DFT results

At the RPBE level, Mo-site Re (ReMo) in a sheet of MoS<sub>2</sub> (1 in 12) shows a work function Φ of 4.09 eV.
According to r2SCAN, a (001)-oriented NiSbS surface (space group P2<sub>1</sub>3) (11.9 Å film) has a work function Φ of 4.79 eV.
At the PBE level, a (010)-oriented Al<sub>2</sub>GaSb<sub>3</sub> surface (space group Cm) (6.5 Å film) (remark: doubtful) shows a work function Φ of 4.76 eV.
At the LDA level, the (001) surface of NbAl12 (space group Im-3) (7.6 Å film) shows a work function Φ of 4.09 eV.
According to PBE+D3(BJ), a sheet of TiVTe4 (space group P2/m) (1 layer) has a work function Φ of 4.71 eV.
At the PBEsol level, a (11-20) film of TaSiC<sub>2</sub> (about 10 Å thick (on the ordered crystal's own axes), with Hf for the outermost Ta) shows a work function Φ of 3.16 eV.
Experiment gives the (001) surface of Ir (Fm-3m) a work function of 5.67 eV (fcc, single crystal, (001) face). According to r2SCAN, a (001)-oriented fcc Ir surface (space group Fm-3m) (7.7 Å film) has a work function Φ of 5.68 eV.
At the PBEsol level, the (010) surface of Nb2WMo (space group Cmm2) (4.6 Å film) shows a work function Φ of 4.19 eV.
At the LDA level, a (100)-oriented BiPdSb surface (space group P-1) (8.0 Å film) shows a work function Φ of 4.66 eV.
When VO2 (P21/c) is measured, the work function is 4.81 eV. At the vdW-DF2 level, a (001)-oriented rutile VO<sub>2</sub> surface (4.3 Å film) shows a work function Φ of 5.25 eV.
At the PBE level, a (001)-oriented Ta<sub>3</sub>Ge<sub>2</sub>Si<sub>4</sub> surface (space group C222) (13.3 Å film) shows a work function Φ of 4.27 eV.
According to r²SCAN+rVV10, a (001) film of PbS (about 12 Å thick, with Hg for the outermost Pb) has a work function Φ of 5.60 eV.
At the LDA level, a sheet of NbSSe (space group R3m) (3 layers) (remark: doubtful) shows a work function Φ of 6.05 eV.
When the (001) surface of Mo (Im-3m) is measured, the work function is 4.4 eV (single crystal, (001) face). At the WC level, a (001)-oriented Mo surface (space group Im-3m) (7.8 Å film) shows a work function Φ of 3.98 eV.
According to rev-vdW-DF2, a sheet of FeCoSeTe (space group Pmm2) (1 layer) (remark: doubtful) has a work function Φ of 4.00 eV.
In the lab, CuO (C2/c) shows a work function of 5.34 eV (photoelectric threshold of semiconductor, surface possibly not fully clean). According to PW91, a (101)-oriented CuO surface (space group P4<sub>2</sub>/mmc) (10.2 Å film) has a work function Φ of 5.63 eV.
According to PBEsol, a (10-11)-oriented Ba<sub>2</sub>P surface (space group R-3m) (15.6 Å film) has a work function Φ of 2.01 eV.
According to r2SCAN, the (100) surface of NiCu6 (space group C2/m) (4.1 Å film) has a work function Φ of 4.70 eV.
At the PBEsol level, a (100)-oriented ordered RuP<sub>0.5</sub>Sb<sub>0.5</sub> surface (space group Pmn2<sub>1</sub>) (7.9 Å film) shows a work function Φ of 4.79 eV.
At the r2SCAN level, a (110)-oriented CuAgTi<sub>4</sub> surface (space group P4/mmm) (8.2 Å film) shows a work function Φ of 4.00 eV.
In the lab, VN (Fm-3m) shows a work function of 3.56 eV. At the r2SCAN level, a (10-10)-oriented VN surface (space group P6<sub>3</sub>/mmc) (7.1 Å film) shows a work function Φ of 4.28 eV.
At the LDA level, the (11-20) surface of TaNbC2 (space group P-6m2) (9.0 Å film) shows a work function Φ of 4.20 eV.
At the PBE+D3(BJ) level, a sheet of MoWNbS<sub>6</sub> (space group Cm) (2 layers) shows a work function Φ of 5.88 eV.
At the LDA level, a (100)-oriented Ti<sub>4</sub>CN surface (space group I-4m2) (8.3 Å film) shows a work function Φ of 3.62 eV.
According to PBEsol, a (010)-oriented ordered Zr<sub>0.5</sub>Ti<sub>0.5</sub>Si<sub>2</sub> surface (space group Amm2) (7.2 Å film) has a work function Φ of 4.40 eV.
In the lab, NbN (phase not stated) shows a work function of 3.92 eV. At the r2SCAN level, a (11-20)-oriented WC-type NbN surface (space group P-6m2) (5.9 Å film) shows a work function Φ of 4.10 eV.
At the PW91 level, the (111) surface of CaSr3 (space group Pm-3m) (13.6 Å film) shows a work function Φ of 1.11 eV.
According to LDA, a neutral Te-site vacancy (VTe) (site 4 of 4) in a sheet of ordered Sn<sub>0.5</sub>Ge<sub>0.5</sub>Bi<sub>2</sub>Se<sub>2</sub>Te<sub>2</sub> (28-atom cell) has a work function Φ of 5.27 eV.
At the PBE level, a (001)-oriented CuCo surface (space group P2/m) (6.1 Å film) shows a work function Φ of 4.87 eV.
According to PBE, the (110) surface of B2 TiZn (space group Pm-3m) (11.0 Å film) has a work function Φ of 3.67 eV.
According to LDA, a (100)-oriented Mo<sub>3</sub>Ti<sub>2</sub> surface (space group C2/m) (6.3 Å film) has a work function Φ of 3.61 eV.
At the PBE level, the (010) surface of GaAlSb2 (space group Cm) (5.6 Å film) shows a work function Φ of 4.37 eV.